HSE06+D3 gives Bi2Se3 (P-3m1) a calculated minimum vertical gap between the valence and conduction bands of 0.76 eV, a density ρ of 7.79 g/cm^3 and an E_hull (compound itself excluded from the hull) of 12 meV per atom. Measurements on Bi2Se3 (tetradymite, R-3m) find a band gap of 0.27 eV (298 K) and a density of 7.51 g/cm³.
Boltzmann equation in r²SCAN+U gives Rb2MgMnF6 (Fm-3m) (temperature: 300) (remark: without scattering by spins) a κl,avg at T = 300 K from r²SCAN+U of 3.30 W/mK, a r2SCAN+U BTE phonon thermal conductivity κph in the direction of poorest heat conduction at 300 K of 3.34 W/mK and a κL,max/κL,min at 300 K from the r²SCAN+U phonon BTE of 1.00.